First-principles data

| crystal | space group | system | functional | result | measured |
|---|---|---|---|---|---|
| BeH₂ (beryllium hydride) | I4̄2d, #122 | - | r2SCAN | density 0.76 g/cm³; cohesive energy 2.91 eV/atom | BeH2 (amorphous): density 0.65 g/cm³ (298 K) |
| GdPt₂Sn | P6₃/mmc, #194 | - | PBE | density 13.23 g/cm³; energy above competing phases -11 meV/atom; cohesive energy 5.45 eV/atom; states at Fermi level 0.50 per eV per atom | - |
| MnTcI6 | P-31m | - | r2SCAN+U+rVV10 | density 5.22 g/cm³; energy above competing phases 18 meV/atom | - |
| MnNSr | P4/nmm, #129 | - | r2SCAN | density 4.67 g/cm³; energy above competing phases 191 meV/atom; cohesive energy 3.77 eV/atom; states at Fermi level 0.11 per eV per atom | - |
| ClLaTe | P4/nmm, #129 | - | r2SCAN+rVV10 | density 5.89 g/cm³; energy above competing phases -40 meV/atom; cohesive energy 5.05 eV/atom | - |
| CsW2Cl7 | P42/mmc | - | r2SCAN+U+rVV10 | density 4.87 g/cm³; energy above competing phases 66 meV/atom | - |
| K₄O₂₀SbV₇ | Pm, #6 | - | r2SCAN+U | density 3.37 g/cm³; energy above competing phases 56 meV/atom | - |
| Ga₃Hf | Pm3̄m, #221 | no spin | PBE | density 9.28 g/cm³; cohesive energy 3.92 eV/atom; states at Fermi level 0.38 per eV per atom | - |
| Cu₂NaO₄Rb | Pmmn, #59 | - | r2SCAN+rVV10 | density 4.05 g/cm³; energy above competing phases 36 meV/atom; cohesive energy 3.84 eV/atom | - |
| B₂InLaO₆ | R3̄c, #167 | - | r2SCAN | density 5.08 g/cm³; cohesive energy 6.37 eV/atom | - |
| Ca2UOs2 | P4/mbm | - | r2SCAN | density 10.22 g/cm³; energy above competing phases 154 meV/atom; cohesive energy 5.13 eV/atom; states at Fermi level 0.66 per eV per atom | - |
| Cd₂HRh | P4/mmm, #123 | - | r2SCAN | density 7.91 g/cm³; cohesive energy 2.50 eV/atom; states at Fermi level 0.28 per eV per atom | - |
| NNb₂Zr | P4/nmm, #129 | - | r2SCAN | density 7.86 g/cm³; energy above competing phases 42 meV/atom; cohesive energy 6.76 eV/atom; states at Fermi level 0.52 per eV per atom | - |
| PdSe₂Tl₂ | Pbam, #55 | - | optB86b-vdW | density 8.72 g/cm³; energy above competing phases -3 meV/atom | - |
| (C₄H₇N)₂(Br₂) | C2/m, #12 | - | r2SCAN+D4 | density 1.68 g/cm³; energy above competing phases 273 meV/atom | - |
| BNaS₄Si | I4̄, #82 | - | r2SCAN | density 2.33 g/cm³; cohesive energy 4.21 eV/atom | - |
| CuK₂LiS₂ | P4̄m2, #115 | - | r2SCAN | density 2.85 g/cm³; energy above competing phases 52 meV/atom; cohesive energy 3.28 eV/atom | - |
| AuBiCa₂ | P2₁/m, #11 | - | r2SCAN+rVV10 | density 7.21 g/cm³; energy above competing phases 10 meV/atom; cohesive energy 3.65 eV/atom | - |
| AuBa₂N | Pbcm, #57 | - | r2SCAN+rVV10 | density 7.85 g/cm³; energy above competing phases 15 meV/atom; cohesive energy 3.97 eV/atom; states at Fermi level 0.00 per eV per atom | - |
| Cu₄LiTi | F4̄3m, #216 | - | r2SCAN | density 6.56 g/cm³; energy above competing phases 82 meV/atom; cohesive energy 3.63 eV/atom; states at Fermi level 0.80 per eV per atom | - |
| Be₃F₉KMg | R3, #146 | - | r2SCAN | density 2.18 g/cm³; energy above competing phases 49 meV/atom; cohesive energy 5.07 eV/atom | - |
| B2 nickel monosilicide | - | - | r2SCAN | density 6.57 g/cm³; energy above competing phases 239 meV/atom; cohesive energy 4.90 eV/atom; states at Fermi level 0.21 per eV per atom | NiSi (orthorhombic, Pnma): density 5.97 g/cm³ (calculated from X-ray lattice constants) |
| Cl₃O₁₀P₅ | Cm, #8 | - | r2SCAN+D4 | density 2.20 g/cm³; energy above competing phases 64 meV/atom | - |
| Ba₄CaO₅ | R3̄m, #166 | - | r2SCAN+rVV10 | density 5.72 g/cm³; energy above competing phases 63 meV/atom; cohesive energy 5.39 eV/atom | - |